Simulation summary

At the LAK on r2SCAN geometries level, an O atom (bonded to 2 Ga and 2 Zn; to 2 Ga and 1 Zn without the defect; 3.35 Å from the defect) at interstitial H (charge -1; as a hydroxyl; nearest metals Ga at 2.4 Å, Ga at 2.4 Å, Zn at 2.6 Å, Zn at 3.1 Å and Zn at 3.1 Å) in amorphous form of InGaZnO4 (remark: such values missed their lab check; a learned potential made the glass; metals trap two of the electrons, and in HSE06 such forms are almost never as stable as charge +1; includes a lasting rearrangement of the glass) shows a ¹⁷O quadrupole coupling C_Q (eQV_zz/h) of -3.29 MHz.